First-principles data

Crystal & Space group & Method & Remark & Enthalpy of mixing ΔH_mix from the Pm end members Sn2Ge2SSe3 and Sn2Ge2STe3 [meV atom⁻¹] \\
\hline
Sn2Ge2STeSe2 & Pm & r2SCAN & doubtful: it includes the strain energy of another functional's geometry & -0.896 \\